{"compound": "orthorhombic Ca2SrCuO4", "space_group": "Cmmm", "method": "TPSS", "density of electronic states g(E) within roughly 0.2 eV on either side of the Fermi level [states/eV per atom]": 0.090}
{"compound": "tetragonal Sr2Ti2Sb2OF2", "space_group": "I4/mmm", "method": "AM05", "remark": "doubtful: it includes the strain energy of another functional's geometry", "formation enthalpy [eV per atom]": -2.22}
{"compound": "tetragonal K2InGaTe4", "space_group": "I-4", "system": "I-4 order with 100% unlike pairs", "method": "HSE", "calculated band-gap energy [eV]": 2.09}
{"compound": "orthorhombic IrCr2SbO8", "space_group": "Cmmm", "system": "+0.75% uniaxial strain along [001]", "method": "r²SCAN", "remark": "doubtful", "volume [Å^3/atom]": 10.5}
{"compound": "orthorhombic CS2", "space_group": "Pbcn", "method": "r2SCAN+D3(BJ)", "directionally averaged hole effective mass (harmonic mean) [m₀]": 1.210}
{"compound": "orthorhombic ordered ZrI2.5Br0.5", "space_group": "Amm2", "method": "PET-OMat-S+D3(BJ) (machine-learned potential)", "volume [Å^3/atom]": 35.6}
{"compound": "tetragonal MgTaAu6", "space_group": "P4/mmm", "method": "GGA-PBEsol", "density of electronic states g(E) within roughly 0.2 eV on either side of the Fermi level [states/eV per atom]": 0.631, "G_VRH [GPa]": 25.96, "E_VRH [GPa]": 73.72, "C11 [GPa]": 168.8, "C12 [GPa]": 149.1, "C13 [GPa]": 143.1}
{"compound": "rhombohedral Ir4P4Se3S", "space_group": "R3", "method": "GGA-PBEsol", "formation enthalpy [eV per atom]": -0.72}
{"compound": "trigonal CaGeSeO6", "space_group": "P312", "method": "SevenNet-l3i5 (machine-learned potential)", "volume [Å^3/atom]": 12.2}
{"compound": "CaCoAuSi2", "space_group": "I-4m2", "method": "GGA-PBEsol", "transverse sound velocity vt of the polycrystalline aggregate [km/s]": 2.874, "Debye characteristic temperature from elastic data [K]": 375.0}
{"compound": "CsRbBi3", "space_group": "Fmmm", "method": "r²SCAN", "density of electronic states g(E) within roughly 0.2 eV on either side of the Fermi level [states/eV per atom]": 0.164}
{"compound": "cubic NbMnIrAl", "space_group": "F-43m", "method": "GGA-PBEsol", "VRH Poisson's ratio": 0.295, "isotropic aggregate VP [km/s]": 6.035, "transverse sound velocity vt of the polycrystalline aggregate [km/s]": 3.254, "Debye characteristic temperature from elastic data [K]": 449.9}
{"compound": "monoclinic Li2CoCrO4", "space_group": "C2/m", "system": "+1.5% uniaxial strain along [001], other dimensions held", "method": "WC", "total magnetic moment per atom [μ_B/atom]": 0.00}
{"compound": "tetragonal MgSn2S2Se", "space_group": "I4mm", "method": "M06-2X", "calculated minimum direct band gap [eV]": 2.573}
{"compound": "tetragonal ordered Mg0.5Zn0.5S", "space_group": "P-4m2", "system": "-0.75% biaxial strain in the (001) plane", "method": "GGA-PBEsol", "out-of-plane strain normal to (001) [%]": 0.949}
{"compound": "tetragonal V5RhAl2", "space_group": "P-4m2", "method": "MACE-MPA-0 (machine-learned potential)", "remark": "without LO-TO splitting", "ω_max(Γ) [cm-1]": 329}
{"compound": "Cu4Cd2SiGeS8", "space_group": "Amm2", "method": "SevenNet-l3i5 (machine-learned potential)", "bulk modulus K [GPa]": 67}
{"compound": "trigonal V2MoSe4Te2", "space_group": "P3m1", "method": "PBEsol+DMFT", "calculated band-gap energy [eV]": 0.00}
{"compound": "triclinic HfTiMo2O10", "space_group": "P-1", "method": "GGA-PBEsol", "electron band mass [m₀]": 1.03}
{"compound": "NaMgSb", "space_group": "P4/nmm", "system": "+2% uniaxial strain along [110], other dimensions held", "method": "GGA-PBEsol", "lowest optical phonon frequency at Γ (imaginary shown as negative) [cm-1]": 74.49}
{"compound": "tetragonal ZrNbPt2Pd4", "space_group": "P4/mmm", "method": "r²SCAN", "reflectance (589 nm) [%]": 61.66, "index of refraction at 589 nm": 5.292, "589 nm extinction coefficient": 3.952, "index of refraction at 193 nm": 1.038, "193 nm extinction coefficient": 2.087}
{"compound": "cubic EuPd3B", "space_group": "Pm-3m", "method": "r²SCAN", "total magnetic moment per atom [μ_B/atom]": 1.36}
{"compound": "tetragonal NaAlSe2", "space_group": "I-42d", "system": "-0.8% uniaxial strain along [110]", "method": "HSE", "calculated band-gap energy [eV]": 3.71}
{"compound": "triclinic Li7Sn", "space_group": "P-1", "method": "HSE", "formation enthalpy [eV per atom]": -0.22}
{"compound": "cubic TaRu3", "space_group": "Pm-3m", "system": "on the lattice of VRu3", "method": "PET-OMat-S (machine-learned potential)", "G_VRH [GPa]": 149.4, "E_VRH [GPa]": 395.0, "C11 [GPa]": 488.9, "C12 [GPa]": 309.9, "C44 [GPa]": 210.6, "VRH Poisson's ratio": 0.322}
{"compound": "monoclinic K4ThO4", "space_group": "C2/m", "method": "mBEEF", "electron band mass [m₀]": 0.85}
{"compound": "hexagonal CsRbLa2O4", "space_group": "P-6m2", "method": "GGA-PBEsol", "static dielectric constant ε0": 19.2}
{"compound": "Ge5Si2", "space_group": "R3m", "system": "at 6 GPa", "method": "SevenNet-l3i5 (machine-learned potential)", "volume [Å^3/atom]": 21.2}
{"compound": "SnS2", "system": "2D sheet, +3% biaxial strain in its plane", "method": "GGA-PBEsol", "IP [eV]": 6.96}
{"compound": "tetragonal UAgSb2", "space_group": "P4/nmm", "method": "BEEF-vdW", "formation enthalpy [eV per atom]": -0.29}
{"compound": "tetragonal CdSn3O4", "space_group": "I4mm", "method": "rVV10", "remark": "doubtful: the cell is unstable against strain in DFT", "C11 [GPa]": 133.3, "C12 [GPa]": -0.22, "C13 [GPa]": 11.55, "C33 [GPa]": 39.09, "C44 [GPa]": -34.69}
{"compound": "Mo2S2SeTe", "system": "2D sheet", "method": "r²SCAN", "average nearest-neighbor distance ⟨dNN⟩ [Å]": 2.475, "distance between the outermost atomic planes [Å]": 3.519, "a [Å]": 3.309, "length of lattice vector b [Å]": 5.704, "average distance from the Mo site to its 6 nearest neighbors [Å]": 2.519}